Calculated properties

crystal	space group	system	method	distance between the Si-Si neighbours that the load stretches most (at 12.5% tensile strain) [Å]	distance between the Si-Si neighbours that the load stretches most (at 15% tensile strain) [Å]	distance between the Si-Si neighbours that the load stretches most (at 17.5% tensile strain) [Å]	distance between the Si-Si neighbours that the load stretches most (at 20% tensile strain) [Å]	distance between the Si-Si neighbours that the load stretches most (at 22.5% tensile strain) [Å]
hexagonal tantalum disilicide	P6222, No. 180	C40 structure, uniaxial tension along [2-1-10], all other stress components relaxed	DFT-r2SCAN	3.201	3.290	3.385	3.487	3.590